DFT results

1. monoclinic La₄AuPS₂ [No. 10]: r²SCAN+rVV10 cell volume per atom 27 Å3/atom
2. monoclinic C₇H₇ClCuN [No. 14]: r²SCAN+rVV10 cell volume per atom 11 Å3/atom
3. rhombohedral intermetallic Ca₂MnIr₃ [No. 166]: r²SCAN cell volume per atom 18 Å3/atom
4. Na3LiPu2O6 [C2/m]: r²SCAN+U cell volume per atom 14 Å3/atom